First-principles data

Q: What does DFT-r2SCAN give for an O atom (bonded to 1 In, 1 Ga and 2 Zn; 3.45 Å from the defect) at an O vacancy holding one H (charge -1; as H on metal; the missing O was bonded to 2 In and 1 Ga; nearest metals In at 1.4 Å, In at 2.1 Å, Ga at 2.7 Å, Ga at 3.2 Å and Zn at 3.2 Å) in low-density amorphous InGaZnO$_{4}$ (5.53 g/cm³) (remark: not checked against measurements; a learned potential made the glass; it may ionize in a larger cell; metals trap two of the electrons, and in HSE06 such forms are almost never as stable as charge +1; without the cell's charged background, about 0.2 eV higher per unit of positive charge; with the core hole its sign may differ)?
A: The O 1s binding energy shift in the initial-state approximation, relative to the O mean in the pristine film is -0.27 eV and the defect-induced initial-state shift in the O 1s binding energy of the same atom is -0.21 eV.

Task: estimate the PBEsol ΔSCF on r2SCAN geometries result for Ti replacing Si adjacent to a missing N atom in beta-Si$_{3}$N$_{4}$ (charge -1, on the N site with 3 Si at 1.73 Å, atom: Ti with 3 N at 1.96 to 2.08 Å and 1 Si at 2.51 Å, part of the defect) (remark: such values missed their lab check, which had only other elements).
Answer: ΔE$_{B}$(Ti 2p) relative to Ti_Si (q = 0) -1.65 eV

Q: What does B3LYP-D4/C-PCM with 12 explicit outer waters give for [Pd(NH$_{3}$)$_{2}$(OH)(H$_{2}$O)]+ in aqueous media (square planar, singlet)?
A: The d$_{av}$(Pd–N$_{ammine}$) is 2.042 Å, the average Pd–O distance to the hydroxo ligands is 2.024 Å, the Pd–water bond distance (avg.) is 2.090 Å, the number of solute–outer water hydrogen bonds with the solute as donor is 8 and the hydrogen-bond number N$_{HB}$ (donor: outer waters, acceptor: solute) is 3.

Task: estimate the ωB97M-V without VV10//ωB97X-D3(BJ) result for gaseous AlCl2(NC4H8) (name: dichloro(pyrrolidino)aluminium) (remark: not checked against measurements).
Answer: isotropic static electronic polarizability 15.6 Å³

Task: estimate the DFT-r2SCAN result for an O atom (bonded to 4 In at 2.09 to 2.23 Å) in glassy In$_{2}$O$_{3}$ (defect-free, quenched sample 4) (remark: such values missed their lab check; a learned potential made the glass; the sign means little, as η is near 1).
Answer: NQCC C_Q for ¹⁷O 0.89 MHz and electric-field-gradient (EFG) asymmetry η 0.90

Task: estimate the harmonic transition-state theory on rev-vdW-DF2 result for dissociation of adsorbed CH$_{3}$NCH into CH$_{3}$NC* and H* on Al-terminated RuAl(100) (remark: this method missed its lab check on barriers).
Answer: log10 of the rate constant of the forward reaction in s⁻¹ at 200 °C 3.6, log10 of the rate constant of the forward reaction in s⁻¹ at 300 °C 5.2, log10 of the rate constant of the forward reaction in s⁻¹ at 400 °C 6.3 and lg(k$_{rev}$/s⁻¹) at 300 °C, site-normalised, unit coverages 10.6

Q: What does RPBE on rescaled r2SCAN geometries give for O trapped at a vacancy of Ru in RuSi (Pm-3m) (O next to 2 Si and 1 Ru) (remark: not checked against measurements)?
A: The interstitial O–vacancy binding energy without zero-point correction (positive = attractive) is 2.42 eV and the O–vacancy binding energy (relative to interstitial O, positive for attraction, with r2SCAN ZPE correction) is 2.40 eV.

Q: What does transition-state theory on r2SCAN+rVV10 give for the reaction Si-C + H2O → Si-OH + H-C of one molecule with one Si-C bond in amorphous SiOC (9 at.% C, no H, modeled as Si$_{42}$C$_{10}$O$_{64}$) (at one 1.98 Å bond picked for a low product, with the attacked Si bonded to 3 O and 1 C, and the leaving C to 4 Si at angles of 108°, 108° and 120° to the bond) (remark: not checked against measurements; the glass is a bond-switching model; other bonds change too; may be several orders of magnitude too high; the highest of 3 saddles; rough, as the saddle's unstable mode wasn't resolved; a higher saddle may lie on the way; no tunnelling or back reaction)?
A: The log10 of the reaction rate per bond in s⁻¹ at 25 °C, in equilibrium with the gas at 1 bar is -9.2.

Q: What does transition-state theory on optB88-vdW//r2SCAN+rVV10 give for the reaction HfCp(NMe2)3 → C11H22HfN3* + H* (by C-H scission; HfCp(NMe2)3 = (cyclopentadienyl)tris(dimethylamido)hafnium) at a full inhibitor layer of diethyl sulfide (bound by Et2S → C2H5S* + C2H5*; 2.5 per nm²) on clean Ru(0001) surface (1.57 nm² cell, gas at 10 Pa) (remark: not checked against measurements; an unconfirmed saddle; the inhibitors move aside, over an unknown barrier; with estimated vibrations)?
A: The Arrhenius activation energy of the reaction from the adsorbed state at 250 °C is 1.03 eV, the log10 of the forward rate constant from the adsorbed state (s⁻¹) at 250 °C is -1.6, the lg(k$_{rev}$/s⁻¹), T = 250 °C is 11.0 and the log10 of the reactive sticking probability at 250 °C is -11.2.

Task: estimate the scalar-relativistic MP2 result for a free pair of neutral xenon and cesium atoms (lowest electronic state found, classical scattering by the repulsive part of the potential, by centre-of-mass energy) (remark: not checked against measurements).
Answer: momentum-transport cross section for collisions at 100 eV 7.24 Å² and momentum-transport cross section for collisions at 300 eV 4.24 Å²

Task: estimate the r2SCAN ΔSCF on r2SCAN+rVV10 geometries result for a C atom (in C4H12NSi; bonded to 3 H and Si; one of 2 alike) of reacted SiMe3(NMe2) (split into C4H12NSi (on Ir and O) and CH3 (on O)) on O-covered Ir(111) (0.25 ML, fcc sites, 2×2) (coverage 0.98 per nm²) (remark: not checked against measurements; other products may be lower; the hole is probably overscreened in this small cell).
Answer: C 1s binding energy plus the adsorbate-free surface's work function, minus the 1s binding energy of C bonded to 3 H and one Si in gas-phase Me3SiNMe2 0.19 eV and electronic relaxation component of the C 1s core-electron binding energy (CEBE) shift from C coordinated by 3 H and one Si in gas-phase N,N-dimethyltrimethylsilylamine, corrected by adding the adsorbate-free substrate's work function -1.78 eV

Q: What does DFT-r2SCAN give for the Si vacancy at the (110) stacking fault in MoSi$_{2}$ (#139) (with a shift of 1/4[1-11]) (remark: not checked against measurements)?
A: The E$_{seg}$ at the site nearest the fault plane, negative for binding is -0.670 eV.

Q: What does r2SCAN+rVV10 give for the reaction C4H10O3P* → C4H9* + HO3P* at a full inhibitor layer of butylphosphonic acid (bound by BuPO3H2 → PC4H10O3* + ½ H2; 5.9 per nm²) on clean Mo(110) surface (1.54 nm² cell) (remark: a structure isn't fully relaxed; other bonds change too)?
A: The d$_{TS}$(P–C) of the bond cleaved in the reaction is 2.56 Å and the lower limit on the imaginary-mode wavenumber at the TS is 123 1/cm.

Q: What does DFT-PBEsol give for zinc blende Ga0.75Sc0.25N with Gd on 12.5% of the cation sites (stress-free, one quasi-random Ga30Sc12Gd6N48 cell) (remark: not checked against measurements)?
A: The ΔE relative to wurtzite is 65.8 meV per formula unit.

Task: estimate the DFT-PBEsol result for wurtzite GaN with 8.33% In on the cation sublattice ((0001) film at -2% biaxial strain, one quasi-random Ga44In4N48 cell) (remark: not checked against measurements).
Answer: √(C$_{33}$^D/ρ) 7.96 km/s

Task: estimate the transition-state theory on rev-vdW-DF2 result for one Mg atom adsorbed on the Ta-terminated side of a clean θ-TaN(0001) slab (remark: the same calculation in r2SCAN+rVV10 missed its lab check on barriers).
Answer: rate constant k$_{hop}$(25 °C) per path, easiest direction 1.6e+10 s⁻¹ and rate constant k$_{hop}$(100 °C) per path, easiest direction 4.7e+10 s⁻¹

Task: estimate the DFT-HSE06 result for wz-AlN with Sc on 16.7% of all cation sites, ordered into alternate cation layers along c (stress-free, Al40Sc8N48 cell).
Answer: static dielectric constant perpendicular to c at fixed strain 8.57 and ε$_{33}$^S (static) 10.41

Q: What does DFT (LDA) give for perovskite SrTiO3 with 1 Cd for Sr in 8 formula units (stress-free, space group P-4m2, pseudocubic axes a ≤ b ≤ c, single domain at 0 K and fixed strain) (remark: the same calculation in r2SCAN+rVV10 missed its lab check; functionals disagree on whether it's polar; omits the quantum motion that keeps real SrTiO3 non-polar)?
A: The directionally averaged static relative permittivity ε$_{r}$ is 800, the static dielectric tensor component ε$_{aa}$ is 1040, the zero-frequency dielectric constant for E ∥ b is 1040 and the zero-frequency relative permittivity for E ∥ c is 327.

Q: What does HSE06-D3//r2SCAN+rVV10 give for BH$_{3}$-adsorbed hydroxylated m-ZrO$_{2}$ ($\bar{1}$11) surface, 4.5 bridging OH groups/nm² (coverage 0.75 per nm², intact) (remark: not checked against measurements; a bond of the surface opens)?
A: The E$_{ad}$ referenced to 0.5 B$_{2}$H$_{6}$ is -1.24 eV.

Q: What does transition-state theory on r2SCAN+rVV10 give for the reaction C5HF6O2* + H* → Hhfac at a full inhibitor layer of hexafluoroacetylacetone (enol) (bound by Hhfac + OH* → C5HO2F6* + H2O; 2.5 per nm²) on amorphous HfO$_{2}$ with 6.7 OH per 100 Å² of surface (1.19 nm² cell) (remark: this method missed its lab check on layers' densities and losses; one patch of a glass that a learned potential made)?
A: The base-10 logarithm of the product desorption rate constant in s⁻¹ at 250 °C is 13.0.

Task: estimate the r2SCAN+rVV10 result for the band of the C-C stretch of CH bonded to two C and Ru (mixed with the skeletal bend at Ru bonded to five C and three Si; the lower in wavenumber of 2 such; one mode per cell) at the reacting site after the step Si-H* + RuCp2 → Si-Ru(C5H5)* + CpH on dimerized Si(100) slab (2×1 reconstruction, one terminal H per dimer atom) (1.2 nm² cell) (remark: not checked against measurements; this method's intensities are noisy on Si and Ge, and weak ones by twofold or more; the product may have lower forms).
Answer: infrared intensity per cell for polarization perpendicular to the surface 2.6 km/mol

Q: What does rev-vdW-DF2 give for the reaction cyclo[C(CH3)(SiI)CHCHCHCH]* → (MeCp)* + SiI* on Si-terminated PtSi(011) (axes b < a < c) (remark: not checked against measurements)?
A: The ΔE of reaction with adsorbates at infinite separation is -0.02 eV.

Q: What does HSE06 on r2SCAN geometries give for an O atom (neighbours Zn at 1.96 Å (which has 4 O), In at 2.07 Å (5 O), In at 2.12 Å (5 O); 2.57 Å from the defect) at interstitial H (charge -1; as H on metal; nearest metals Zn at 1.7 Å, In at 1.8 Å, Zn at 2.7 Å, Zn at 2.8 Å and Zn at 2.8 Å) in amorphous In-Zn oxide (In:Zn = 1:1) (remark: such values missed their lab check; a learned potential made the glass; usually not the lowest form at this charge)?
A: The NQCC C_Q for ¹⁷O is 6.18 MHz and the electric-field-gradient (EFG) asymmetry η is 0.58.

Task: estimate the DFT-r2SCAN result for Ce:HfO$_{2}$, tetragonal P42/nmc, 12.5% cation-site substitution, dopants ordered into adjacent cation planes in turn perpendicular to the polar-phase b axis (stress-free, Hf28Ce4O64 cell) (remark: not checked against measurements; the tetragonal cell is distorted, and is tetragonal only on average; the atoms moved further after the cell was relaxed, which leaves some stress).
Answer: average ion-clamped dielectric constant ε$_{∞}$ 5.01

Task: estimate the PBEsol ΔSCF on HSE06 geometries result for the mean line of the regular O atoms inside the amorphous SiO2 in a stack of a-Y$_{2}$O$_{3}$/a-SiO$_{2}$ stack (remark: one small model of the interface; includes this model's interface dipole).
Answer: O 1s core-level binding energy referenced to the a-Y$_{2}$O$_{3}$ VBM (calibrated against one experimental line) 531.25 eV

Q: What does r2SCAN+rVV10 give for bis(tert-butylimido)bis(dimethylamido)molybdenum adsorbed on a full inhibitor layer of trimethoxy(propyl)silane (bound by Si(nPr)(OMe)3 → SiC5H13O2* + CH3O*; 1.7 per nm²) on clean TiN(100) (1.78 nm² cell) (remark: not checked against measurements; its electronic state is in doubt)?
A: The molecular adsorption energy (negative if bound) is -0.72 eV.

Q: What does ωB97M-V/C-PCM//B3LYP-D4 give for the aqueous Si(OSiH$_{3}$)(OH)$_{2}$-OSiH$_{3}$ + H$_{2}$F$_{3}$⁻ reaction (Si–O cleavage, SiO$_{2}$ cluster model) (3 further explicit waters, etchant at 1 mol/L, associative path) (remark: this method missed its lab check)?
A: The free energy of the pre-reaction complex with respect to the isolated reactants at 25 °C is 14.3 kJ/mol, the ΔG‡(TS1) vs. separated reactants (Si–F formation, 25 °C) is 57.5 kJ/mol, the ΔG of the adduct intermediate with respect to the separate reactants at 25 °C is 35.7 kJ/mol, the Gibbs energy change from the separated reactants to transition state 2 (Si–O bond scission accompanied by 2 hydrogen transfers) at 25 °C is 41.6 kJ/mol and the Gibbs energy ΔG of the post-reactive complex relative to the reactants at infinite separation (25 °C) is 16.7 kJ/mol.

Q: What does r2SCAN ΔSCF give for C on O's site next to a vacancy of O in β-Ga2O3 (C2/m) (charge -2, on the O site with 3 Ga at 1.84 to 1.94 Å and the O site with 4 Ga at 1.87 to 2.07 Å, atom: O with 4 Ga at 1.82 to 2.27 Å, 2.8 Å from the defect) (remark: such values missed their lab check)?
A: The oxygen 1s core-electron binding energy minus its value at the same site in the defect-free lattice is -1.35 eV, the O 1s core-level binding energy shift relative to the average over O sites in the perfect crystal is -1.25 eV, the initial-state O 1s binding-energy shift with respect to the corresponding site in the pristine crystal is -1.31 eV and the final-state term of the O 1s CLS (referenced to the equivalent site in the defect-free bulk) is -0.04 eV.

Q: What does B2GP-PLYP-D3(BJ)//ωB97X-D3(BJ) give for the gas-phase ion-pair dissociation e⁻ + CoF$_{2}$ → CoF⁺ + F⁻ + e⁻ (remark: not checked against measurements)?
A: The reaction threshold energy from thermochemistry at 0 K is 10.63 eV.

Q: What does B2GP-PLYP-D3(BJ)//ωB97X-D3(BJ) give for the gas-phase dissociative electron attachment e⁻ + SiHFBr → SiFBr⁻ + H (remark: not checked against measurements)?
A: The reaction threshold energy from thermochemistry at 0 K is 0.97 eV.

Task: estimate the CCSD(T)//PBE0-D3(BJ) result for the gas-phase reaction BCl2(OEt) → BCl2(OH) + C2H4 (remark: not checked against measurements).
Answer: reaction enthalpy change, ΔH$_{rxn}$ (298 K) 59.5 kJ/mol

Task: estimate the transition-state theory on rev-vdW-DF2//r2SCAN+rVV10 result for H2 adsorbed on a full inhibitor layer of (diethylamino)trimethylsilane (bound by SiMe3(NEt2) + H* → SiC3H9* + C4H11N; 0.7 per nm²) on SiOCH model surface of methylated a-SiO$_{2}$ (2.8 Si-CH$_{3}$/nm², 1.4 OH/nm²) (1.45 nm² cell) (remark: r2SCAN+rVV10 missed its lab check on layers' densities and losses; one patch of a glass that a learned potential made; the slab may have a lower form).
Answer: log10 k$_{des}$ (k$_{des}$ in s⁻¹) for desorption of the intact molecule at 150 °C 12.9, log10 k$_{des}$ (k$_{des}$ in s⁻¹) for desorption of the intact molecule at 250 °C 12.9, log10 k$_{des}$ (k$_{des}$ in s⁻¹) for desorption of the intact molecule at 350 °C 12.9 and log10 k$_{des}$ (k$_{des}$ in s⁻¹) for desorption of the intact molecule at 450 °C 12.8